Calculated properties

compound, space group, functional, magnetization M [Bohr magnetons per atom]
trigonal cadmium metatitanate, No. 163, DFT (r2SCAN), 0.00
monoclinic Cs2NaTaTe4, No. 5, r2SCAN+rVV10, 0.00